Calculated properties

## Y4RhTe3 (yttrium rhodium telluride) in Cmmm
SevenNet-l3i5 (machine-learned potential) results
formation energy: -1.2 eV per atom

## Ca3CdS4 (calcium cadmium sulfide) in Pmmm
HSE results
electron effective mass: 0.27 electron masses

## Ga2Al5P4Bi3 in R3m
HSE results
theoretical band gap: 0.0 eV

## BaSrRhGe in R3m
r²SCAN results
formation energy: -0.6 eV per atom

## Re3Pt12Ni in P4/mmm
GGA-PBEsol results
density of states within about 0.4 eV of the Fermi level: 1.239 states/eV per atom
spin polarisation near the Fermi level: -4.11 %
largest spin moment on one atom: 0.455 μB

## SnGe3 (tin germanide) in I-42d
LDA results
density of states within about 0.2 eV of the Fermi level: 0.035 states/eV per atom

## MnRuZn4 intermetallic in Immm
MACE-MPA-0 (machine-learned potential) results
remark: not the ground state
bulk modulus: 129 GPa

## 1T-TaS2 in P-3m1, -0.75% uniaxial strain along [11-20]
HSE06+D3(BJ) results
theoretical band gap: 0.0 eV